Computed values

aluminum oxide (Al$_2$O$_3$) in R$\bar{3}$c, Hf interstitial migration, corundum, 2+ charge state by r²SCAN → E$_{mig}$ along [0 0 1] 2.94 eV, upper limit on E$_{mig}$ for 3D diffusion 3.53 eV
β-silicon nitride, C–O complex (C$_{N}$–O$_{i}$) by HSE06 (remark: shallow levels aren't counted) → highest stable charge state 2 e
tetragonal lutetium pyrogermanate, (101) surface, O termination above O by r²SCAN → displacement of surface oxygen atoms away from the middle of the slab -0.04 Å
Cd$_4$BeSe$_5$ in I$\bar{4}$, interstitial Se (Se$_{i}$) by r²SCAN+rVV10 with HSE06 band edges → transition level ε(+/2+) measured from the VBM 0.20 eV, transition level ε(+/2+) measured down from the CBM 1.78 eV, transition level ε(0/+) measured from the VBM 0.47 eV, transition level ε(0/+) measured down from the CBM 1.50 eV
BaCaAu$_2$In$_2$ in P$\bar{3}$m1, (10$\bar{1}$0) surface, BaCa termination above AuIn and, on the other side, AuIn termination above AuIn by r²SCAN → avg. surface energy γ$_s$ 0.89 J m-2, tensile surface stress averaged over both faces and all in-plane directions 0.1 N/m
Na$_4$AuTl in Fmmm, (001) surface, a half-occupied layer of Na termination above Na by r²SCAN → E$_{vac}$ − E$_F$ 2.6 eV
In$_5$Bi in R32, (0001) surface, 3 In termination above In and, on the other side, In termination above Bi by r²SCAN → avg. surface energy γ$_s$ 0.29 J m-2, tensile surface stress averaged over both faces and all in-plane directions 0.8 N/m
Ca$_4$RhAg in C2/c, (11$\bar{1}$) surface, Ca termination above Ca and, on the other side, Ca termination above Rh by r²SCAN → avg. surface energy γ$_s$ 0.65 J m-2, tensile surface stress averaged over both faces and all in-plane directions 0.5 N/m